First-principles data

| formula | symmetry | system | theory | remark | result |
|---|---|---|---|---|---|
| tetragonal Pb2Mg3As2O2 | I4/mmm, no. 139 | neutral interstitial Mg (Mg(i)), 36 atoms per supercell, pure elements as reference | LDA | doubtful: it includes the strain energy of another functional's geometry | defect formation energy 1.17 eV |
| orthorhombic Al3As2Sb | Imm2, no. 44 | - | MACE-MPA-0 (machine-learned potential) | without LO-TO splitting | top optical phonon 325 cm-1 |
| monoclinic AlGa5As6(010) surface | Cm, no. 8 | t_film = 6.1 Å | PBE | - | electron affinity 4.75 eV |
| Si-I(110) surface | - | 17.4-Å-thick slab passivated with hydrogen | PBEsol | doubtful: it includes the strain energy of another functional's geometry | surface energy relative to the bulk and H2 molecules 0.189 J/m² |
| orthorhombic Si2GeO6 | C222, no. 21 | - | rigid-ion Morse (force field) | doubtful: the cell and its end members may not have kept one structure | energy of mixing from SiO2 and GeO2 in the P6422 structure 7.223 meV/atom |
| monoclinic ordered Ga0.2Al0.8Sb | Cm, no. 8 | neutral Sb-on-Ga antisite defect (Sb(Ga)), 50 atoms per supercell, pure elements as reference | PBE | doubtful: it includes the strain energy of another functional's geometry | defect formation energy 1.77 eV |
| TaSiAs | P4/nmm | neutral Si vacancy, 24-atom cell, from the pure elements | PBE | - | defect formation energy 2.01 eV |
| ZnCdP2O7 | C2 | - | PBE | - | mean distance from Zn to its 4 nearest neighbours 2.134 Å; mean distance from Cd to its 4 nearest neighbours 2.248 Å |